* beta-Ga2O3 in C2/m, Ni atom occupying a Ga lattice site (Ni_Ga), defect of charge +1 on the octahedral gallium site, ignoring scattering by free electrons and holes, mean over crystal directions: PBEsol (partly with r²SCAN force constants) + T-matrix and Boltzmann transport (remark: the same calculation in r2SCAN missed its lab check on dopants that give free carriers; the defect's scattering is probably a little low; the change in the bonds probably reaches beyond the atoms calculated) threshold defect concentration (10% decrease in lattice thermal conductivity κ_lat, 300 K) 1.6e+20 cm⁻³
* zinc blende ZnSe in F-43m, C atom occupying a Se lattice site (C_Se), q = -2, no scattering by free electrons or holes: r²SCAN + T-matrix and Boltzmann transport (remark: this method missed its lab check on dopants that give free carriers; the defect's scattering is probably a little low) threshold defect concentration (10% decrease in lattice thermal conductivity κ_lat, 300 K) 2.8e+19 cm⁻³, threshold defect concentration (50% decrease in lattice thermal conductivity κ_lat, 300 K) 5.4e+20 cm⁻³
* diamond (C), substitutional Be dopant (Be_C), charge state +1, 3 unpaired electrons, free-carrier scattering neglected: HSE06 (partly with r²SCAN force constants) + T-matrix and Boltzmann transport (remark: the same calculation in r2SCAN missed its lab check on dopants that give free carriers; leaves out scattering by the defect's spin or reorientation; from a small supercell, whose images affect the defect strongly) threshold defect concentration (10% decrease in lattice thermal conductivity κ_lat, 300 K) 2.7e+18 cm⁻³, threshold defect concentration (50% decrease in lattice thermal conductivity κ_lat, 300 K) 4.4e+19 cm⁻³
* zinc-blende AlP in F-43m, interstitial F, charge -1, no free-carrier scattering: HSE06 (partly with r²SCAN force constants) + T-matrix and Boltzmann transport (remark: the same calculation in r2SCAN missed its lab check on dopants that give free carriers; the defect's scattering is probably a little low; rough, as an atom is too loosely held to be harmonic) threshold defect concentration (10% decrease in lattice thermal conductivity κ_lat, 300 K) 4e+18 cm⁻³, threshold defect concentration (50% decrease in lattice thermal conductivity κ_lat, 300 K) 6.1e+19 cm⁻³
* zinc blende InP in F-43m, Cr atom occupying an In lattice site (Cr_In), charge-neutral, N↑ − N↓ = 3: PBEsol (partly with r²SCAN force constants) + T-matrix and Boltzmann transport (remark: the same calculation in r2SCAN missed its lab check; leaves out scattering by the defect's spin or reorientation; rough, as its electronic state depends on the k-points; sensitive to a small gap between the defect's levels) threshold defect concentration (10% decrease in lattice thermal conductivity κ_lat, 300 K) 1e+18 cm⁻³, threshold defect concentration (50% decrease in lattice thermal conductivity κ_lat, 300 K) 1.6e+19 cm⁻³
* ZnInGaO4 in R3m, Ag atom occupying an In lattice site (Ag_In), ordered structure, neutral defect, 2 unpaired electrons, directionally averaged: r²SCAN + T-matrix and Boltzmann transport (remark: this method missed its lab check; leaves out scattering by the defect's spin or reorientation; the change in the bonds probably reaches beyond the atoms calculated; the real, disordered material conducts heat much less well) threshold defect concentration (10% decrease in lattice thermal conductivity κ_lat, 300 K) 2.5e+20 cm⁻³
* cubic GaSb, O atom occupying a Sb lattice site (O_Sb), O relaxes away from the ideal site, net defect charge -1, phonon scattering by carriers not included: PBEsol (partly with r²SCAN force constants) + T-matrix and Boltzmann transport (remark: the same calculation in r2SCAN missed its lab check on dopants that give free carriers; the defect's scattering is probably a little low; from a small supercell, whose images affect the defect strongly; the host's gap nearly or wholly closes in this functional; sensitive to a small gap between the defect's levels) threshold defect concentration (10% decrease in lattice thermal conductivity κ_lat, 300 K) 1.8e+18 cm⁻³, threshold defect concentration (50% decrease in lattice thermal conductivity κ_lat, 300 K) 3.2e+19 cm⁻³
* zinc-blende InAs in F-43m, Br on As's site, charge +2, no free-carrier scattering: r²SCAN + T-matrix and Boltzmann transport (remark: this method missed its lab check on dopants that give free carriers; the defect's scattering is probably a little low; the host's gap nearly or wholly closes in this functional) threshold defect concentration (10% decrease in lattice thermal conductivity κ_lat, 300 K) 7.2e+18 cm⁻³, threshold defect concentration (50% decrease in lattice thermal conductivity κ_lat, 300 K) 1.2e+20 cm⁻³